amorphous SiO₂ terminated with free OH groups at 1.4 per nm², etch step (*O)SiF3 + HF(g) → *OH + SiF4(g) (HF breaking the last Si-O back bond, with a neighbouring group of the surface as the proton's relay; once the site has reacted with 2 HF), Si site with initial Si-F bond lengths of 1.56, 1.57 and 1.58 Å and Si-O of 1.59 Å, cleavage of the 1.59 Å bond, 1.45 nm² surface cell; r2SCAN+rVV10 (remark: one patch of a glass that a learned potential made; one site of one small amorphous model; the saddle covers only a later part of the step; the surface is metastable, as it has a lower form); Si-F distance at the transition state (a bond that the reaction forms): 1.59 Å; O-H distance at the transition state (a bond that the reaction forms, shorter of two): 0.97 Å; O-H distance at the transition state (a bond that the reaction forms, longer of two): 1.36 Å; F-H distance at the transition state (a bond that the reaction breaks): 4.51 Å; O-H distance at the transition state (a bond that the reaction breaks): 1.18 Å; Si-O distance at the transition state (a bond that the reaction breaks): 1.87 Å
H/Si(110) at a coverage of one H on every top-layer Si atom, etch step (*Si)(*SiH)2Si(OCH3) + HF(g) → (*Si)(*SiH)SiF(OCH3) + *SiH2 (HF breaking the Si-Si chain bond), cell area 1.25 nm²; r2SCAN+rVV10; Si-F distance at the transition state (a bond that the reaction forms): 1.99 Å; Si-H distance at the transition state (a bond that the reaction forms): 1.71 Å; F-H distance at the transition state (a bond that the reaction breaks): 1.28 Å; Si-Si distance at the transition state (a bond that the reaction breaks): 2.68 Å; lower bound on the transition state's imaginary frequency: 888 cm-1